Simulation summary

[vdW-DF3-opt1] hexagonal RhNiP(10-10) slab (space group P-62m), 20.4 Å thick film: density of states N(E) averaged over approximately EF ± 0.2 eV = 0.545 states/eV per atom
[HISS] Ta2NbWS8 (space group Pmm2): density of states N(E) averaged over approximately EF ± 0.4 eV = 0.360 states/eV per atom
[GGA-PBEsol] monoclinic Hf2TaNbCr2N6 (space group C2): formation energy = -1.17 eV/atom
[N12] fluorite-type PtIn2(3 1 1) slab, 5.8 Å thick film: density of states N(E) averaged over approximately EF ± 0.2 eV = 0.630 states/eV per atom
[r²SCAN] tetragonal Ta5Mo2(1 0 0) slab (space group I4/mmm), 6.4 Å thick film: average distance from each atom to its closest neighbor = 2.671 Å, geometric slab thickness excluding atomic radii = 4.881 Å, shortest nearest-neighbor distance = 2.586 Å
[EV93] monoclinic Tl2HfSe3(0 1 0) slab (space group P21/m), 7.9 Å thick film: CBM depth below vacuum = 2.81 eV
[evGW0@PBEsol] α-RuP4 (space group P21/c): calculated smallest direct gap = 1.296 eV [lab value: band gap = 0.38 eV (r, CdP4 type, powder, 300 to 500 K, thermal gap, twice the resistivity activation energy, resistivity vs temperature)]
[HSE06] monoclinic SrTeF6(1 0 0) slab (space group C2/m), 13.4 Å thick film: CBM depth below vacuum = 2.26 eV
[OFR2] orthorhombic LaIr2Al3 (space group Cmcm): density of states N(E) averaged over approximately EF ± 0.4 eV = 0.465 states/eV per atom
[r²SCAN] tetragonal Li2InGaS4 (space group I-4): isotropic shear modulus μ (Hill approximation) = 20.37 GPa, Young's modulus E in the Hill approximation = 52.97 GPa, elastic stiffness coefficient c11 = 59.44 GPa, elastic stiffness coefficient c12 = 30.64 GPa, elastic stiffness coefficient c13 = 39.05 GPa, elastic stiffness coefficient c33 = 63.37 GPa
[HSE06] AgTeF6 (space group Fm-3m), neutral F interstitial, 32-atom cell, from the pure elements (remark: doubtful: it includes the strain energy of another functional's geometry): energy of formation = 0.52 eV
[rev-vdW-DF2] monoclinic W3Mo2S6Se4 (space group Cm) (remark: doubtful: it includes the strain energy of another functional's geometry): formation energy = -0.84 eV/atom